With r²SCAN, we obtain for MgZnO₂(Pmc21):Al_Mg 12.5%, 2.6×10²¹ cm⁻³ (ordered alloy, periodic array of neutral dopants, at the undoped r2SCAN lattice, no spin-orbit coupling) (remark: the same calculation in HSE06 missed its lab check) a computed E_g(doped) − E_g(undoped), taken between host-like band edges of -0.078 eV.

With rev-vdW-DF2, we obtain for a bilayer of GaSe-type Ga2SeTe (Se-Ga-Ga-Te from the bottom) on ZrSe2 in AbC AccA stacking (sites lettered from the bottom, anions in capitals, strained to a common lattice) (remark: not checked against measurements; rough, as the gap is nearly or fully closed; sensitive to the choice of valence shells) an interlayer spacing d (between the facing atomic planes) of 3.098 Å.

Calculations on o-Hf₀.₅Zr₀.₅O₂ (Pca2_1) anion-codoped with N (3.12% of the anion sites) and F (3.12% of the anion sites) (stress-free, one quasi-random Hf16Zr16O60N2F2 cell, uniform polarization reversal through the tetragonal structure) with r2SCAN+rVV10 yield a transition-state cell volume normalised by the number of cation sites of 33.60 Å³ and a computed band gap E_g (at the transition state) of 4.44 eV.

With DD-PBE0 on HSE06 geometries, we obtain for Cl on O's site next to Sr on Zr's site in monoclinic ZrO2 [P21/c] (charge -2, spin 1/2, on the O site with 3 Zr at a mean 2.09 Å, about C1 symmetry, nucleus: Cl with 2 Zr at 2.45 to 2.49 Å, 2 O at 2.60 to 2.68 Å and 1 Sr at 2.74 Å, part of the defect, 2.49 Å from the atom with the most spin) (remark: the sign means little, as η is near 1) a C_Q(³⁵Cl) of -13.3 MHz.